First-principles data

When I4/mmm Ca4As2O(001) on Pm-3m BaZrO3(100) is calculated with r2SCAN+rVV10 with HSE06 band edges, the valence band discontinuity ΔEv (positive if higher in the film) is 3.47 eV and the conduction band discontinuity ΔEc (positive if higher in the film) is 0.646 eV.
We ran r2SCAN+rVV10 on TaNi2(110) on ScB12(111) and found that its work of separation per unit area is 5.71 J/m^2, its closest atomic contact across the interface is 2.05 angstrom and its work function of the film minus that of the substrate is -1.19 eV.
We ran HSE06 + spin-orbit coupling on Al0.4375Ga0.5625As0.1875Sb0.8125/GaSb0.625As0.375, (001) orientation, at the in-plane lattice constant of GaSb0.625As0.375 and found that its conduction band discontinuity ΔEc (positive if higher in the second layer) is -0.515 eV, its valence band discontinuity ΔEv (positive if higher in the first layer) is -0.0263 eV, its theoretical bandgap of the first layer is 1.16 eV and its theoretical bandgap of the second layer is 0.616 eV.
We ran r2SCAN+rVV10 on NaCl(110) on GdTaO4(001) and found that its work of separation per unit area is 0.726 J/m^2, its closest atomic contact across the interface is 2.24 angstrom and its interface dipole is -0.839 eV.
When CaO(100) on BaO(100) is calculated with r2SCAN+rVV10, the work of separation per unit area is 0.443 J/m^2, the closest atomic contact across the interface is 2.47 angstrom and the interface dipole is 0.235 eV.
When a vertical SnSe2/PdSe2 heterostructure of monolayers is calculated with r2SCAN+rVV10 with HSE06 band edges, the conduction band discontinuity ΔEc (positive if higher in the top layer) is -1.25 eV.
When HfN(100) on CdUO4(010) is calculated with r2SCAN+rVV10, the closest atomic contact across the interface is 1.98 angstrom and the interface dipole is -2.31 eV.
When a film of PtSi(100) on Sr2Si(010) is calculated with r2SCAN+rVV10 with HSE06 band edges (remark: this method failed a lab check: a barrier's change between two metals on one substrate), the n-type Schottky barrier height is 0.0177 eV and the p-type Schottky barrier height is 0.774 eV.